Computed values

Ga2O3 (R3m), -1.5% biaxial strain in the (0001) plane
functional: B1WC
computed band gap: 3.68 eV
expt.: unstrained Ga2O3 (C2/m): band gap = 4.9 eV (bulk)

IrRhIn2 (Fm-3m)
functional: WC
electronic DOS in a window of about ±0.2 eV centered on the Fermi energy: 0.589 states/eV per atom
mean Fermi speed: 3.941 10⁵ m/s